First-principles data

compound & system & theory & remark & result \\
\hline
low quartz (silicon dioxide) & $\mathrm{Hf_{Si}}$–$\mathrm{F_{i}}$, charge -1, atom: F with 1 Hf at 2.00 Å and 3 O at 2.48 to 2.56 Å, part of the defect & HSE06 ΔSCF on r2SCAN geometries & such values missed their lab check, which had only other elements & core-level F 1s binding-energy shift (relative to F on O's site at charge +1) -7.70 eV \\
hydroxylated α-Al$_2$O$_3$(0001) surface with 15.3 bridging OH groups per nm² & F atom (bonded to Nb; accepting an H bond from O; one of 5 alike) of intact adsorbed NbF5, coverage 0.73 × 10¹⁴ cm⁻² & HSE06 ΔSCF on r2SCAN+rVV10 geometries & not checked against measurements; a bond of the surface opens; less sure, as electrons probably drifted into a level that the hole pulls down & core-level F 1s binding-energy shift (relative to F bonded to Nb in gaseous NbF5, 1.84 Å from its heavy neighbour) -3.23 eV \\
hydroxylated (-111) surface of monoclinic HfO$_2$ with 2.3 terminal and 2.3 bridging OH groups per nm² & F atom (bonded to C; F-C 1.31 Å) of intact adsorbed hexafluorobutadiene, coverage 0.76 × 10¹⁴ cm⁻² & r2SCAN ΔSCF on r2SCAN+rVV10 geometries & not checked against measurements; a bond of the surface opens & core-level F 1s binding-energy shift (relative to F bonded to C in gaseous C4F6, 1.31 Å from its heavy neighbour) -1.48 eV; initial-state part of the F 1s shift (relative to F bonded to C in gaseous C4F6, 1.31 Å from its heavy neighbour) -0.51 eV; final-state (screening) part of the F 1s shift (relative to F bonded to C in gaseous C4F6, 1.31 Å from its heavy neighbour) -0.97 eV \\